Simulation summary

Crystal; System; Functional; Result
bare Si(100), with buckled dimers (p(2×2)); "surface Si atom (bonded to 3 Si, and to C of the adsorbate; 0.4 Å below the adsorbate-free surface's top heavy atom) beside intact adsorbed hexafluoroacetylacetone (enol), coverage 0.85 per nm²"; r2SCAN on r2SCAN+rVV10 geometries; "net Bader charge of the silicon atom in the ground state 0.63 e; final-state partial charge on Si from Bader analysis, including the charge of the core hole -0.78 e"
α-quartz SiO2; F interstitial, in the q = -1 charge state; r²SCAN; "net atomic charge from Bader analysis for one Si atom 1.7 Å from the center of the defect 3.26 e; O Bader charge averaged over 2 atoms located 2.3 Å from the center of the defect -1.60 e; net atomic charge from Bader analysis for one O atom 2.4 Å from the center of the defect -1.61 e; O Bader charge averaged over 2 atoms located 2.6 Å from the center of the defect -1.61 e; net atomic charge from Bader analysis for one O atom 2.7 Å from the center of the defect -1.61 e; net atomic charge from Bader analysis for one O atom 2.8 Å from the center of the defect -1.61 e"